## KCr(CO3)(PO4) (P21)
HSE06 hybrid DFT results
computed direct band gap: 2.35 eV

## monoclinic KCrSnSe4 (potassium chromium tin selenide) (Pm)
r2SCAN+rVV10 results
Cr quadrupolar coupling constant C_Q (absolute value): 2.10 MHz
highest ν_NQR(Cr): 1.14 MHz
principal component of the electric field gradient at the tin site: -1.16 ×10²¹ V/m²
EFG asymmetry parameter η at the Sn site: 0.05

## Sr2MgWN4 (Pmmn)
r2SCAN meta-GGA results
nearest-neighbour bond length d(W–N): 1.86 Å
nearest-neighbour bond length d(Mg–N): 2.06 Å
nearest-neighbour bond length d(Sr–N): 2.51 Å

## NaMgGa(SO4)3 (R3c)
r2SCAN shifted to the HSE06 gap results
refractive index in the long-wavelength limit: 1.57
ion-clamped dielectric constant: 2.45
n at 589 nm: 1.58
optical birefringence (λ → ∞): 0.011
birefringence at a wavelength of 589 nm: 0.010
Abbe number V_d: 79

## orthorhombic intermetallic TiNi2Pd3 (Cmmm)
r2SCAN meta-GGA results
hyperbolic window width: 0.00 eV
⟨ε_2^inter⟩ (800–2500 nm): 45

## trigonal CoPd3In2Se6 (cobalt palladium indium selenide) (P-3m1)
r2SCAN meta-GGA results
Drude plasma frequency: 2.77 eV
rms electron group velocity at E_F: 5.51 ×10⁵ m/s
ρ_0λ product: 36.1 ×10⁻¹⁶ Ω m²
minimum plasma frequency: 2.63 eV
plasma frequency along the direction where it is highest: 2.85 eV
product of bulk resistivity and mean free path (ρ_0λ) along the optimal axis: 34.7 ×10⁻¹⁶ Ω m²

## monoclinic HfV3O9 (hafnium vanadium oxide) (Cc)
r2SCAN+U results
hole effective mass at 9° from [10−1]: 7.3 m_0
b-axis hole effective mass: 8.9 m_0
hole effective mass at 14° from [101]: 10 m_0

## triclinic C10H16ClN3O3 (P-1)
r2SCAN+rVV10 shifted to the HSE06 gap results
computed absorption edge offset above E_g: 0.06 eV
energy at which direct absorption first reaches 10 per micrometre: 2.78 eV
absorption coefficient at 589 nm from direct transitions: 0.00 per μm
ideal PCE at 0.5 μm absorber thickness (direct transitions only): 7.6 %

## tetragonal intermetallic Mn4Co3Ni (I4/mmm)
r2SCAN meta-GGA results
optical reflectivity R at 450 nm: 52 %
optical reflectivity R at 550 nm: 49 %
optical reflectivity R at 633 nm: 46 %
optical reflectivity R at 650 nm: 46 %

## tetragonal intermetallic NbFeNi2 (P4/mmm)
r2SCAN meta-GGA results
saturation magnetization: 0.21 T
spin polarisation P(E_F): -88 %

## Gd2Ti2O5S2 (I4/mmm)
r2SCAN meta-GGA results
electron DOS mass m_de: 2.1 m_0
effective density of states for electrons at T = 300 K: 7.7e+19 cm^-3
separation between the lowest conduction band and the next one of the same spin: 0.02 eV
hole effective mass: 0.80 m_0
density-of-states mass m_d* for holes: 2.5 m_0
effective density of states for holes at T = 300 K: 9.9e+19 cm^-3

## triclinic Cr1 O10 Si4 (P-1)
HSE06 hybrid DFT results
computed bandgap energy: 3.72 eV